Computed values

Within r2SCAN+rVV10, a freestanding (01-12)-oriented α-Al2O3 (corundum structure, R-3c) film 8 cation layers thick (Miller indices for a 4.8 × 4.8 × 13.0 Å cell, 2×2 supercell, unpassivated, 2 Mg_Al + 1 V_O per 97 Å² cell, dopants in the subsurface cation layer) (remark: not checked against measurements; includes a move of the O vacancy to the surface) is found to have a mean effective coordination number of Mg of 5.2, a mean bond length of Mg of 2.022 Å, a mean Bader charge of Mg of 1.67 e, a shortest distance from Mg to Mg of 3.49 Å, a shortest distance from Mg to O vacancy of 2.07 Å and a mean change in the bond vectors far from the dopants of 0.00 Å.

an isolated ZnO(10-10) slab of 6 cation planes built from the P6_3mc wurtzite phase (unpassivated slab, 2×1 in-plane supercell, 1 Mg in place of Zn per 34 Å², dopants in the outermost cation plane) was studied in r2SCAN+rVV10 (remark: not checked against measurements), where its mean effective coordination number of Mg equals 3.9, its mean bond length of Mg equals 1.936 Å, its mean Bader charge of Mg equals 1.66 e and its mean change in the bond vectors far from the dopants equals 0.00 Å.